First-principles data

When GaIn2BAs4 [No. 82] (+1% biaxial strain parallel to (100)) is calculated with AM05, the electron effective mass is 0.04 m_e.
When AlTl [No. 65] is calculated with GGA-PBEsol, the density of states within about 0.2 eV of the Fermi level is 0.447 states/eV per atom and the mean Fermi velocity is 13.52 10⁵ m/s.
When GaCuPCl [No. 24] (-1% biaxial strain parallel to (100)) is calculated with PET-OMAD-S+D3(BJ) (machine-learned potential), the volume is 19.3 Å³/atom.
When ReW2NbS8 [No. 25] (+1.6% strain applied along the [001] axis) is calculated with rev-vdW-DF2, the hole mass (harmonic mean over directions) is 0.710 m_e, the energy relative to the unstrained cell is 2.985 meV/atom and the uniaxial stress, positive in tension is 3.373 GPa.
We ran MACE-MPA-0 (machine-learned potential) on Si2Mo2CN [No. 65] (remark: doubtful: it relaxed to a cell whose proportions differ from the given one's by over 8%) and found that its volume is 11.5 Å³/atom.
When an isolated sheet of SnO (in-plane uniaxial ε = +1.5%, ⊥ shortest lattice translation) is calculated with GGA-PBE, the energy relative to the unstrained cell is -0.048 meV/atom and the uniaxial stress, positive in tension is -0.037 N/m.
We ran PET-OMat-S (machine-learned potential) on Mg6PdSb [Amm2] (remark: without LO-TO splitting) and found that its highest zone-center phonon is 277 cm-1.
We ran DFT-LDA on HgPbS2 [No. 115] and found that its electron effective mass is 0.24 m_e.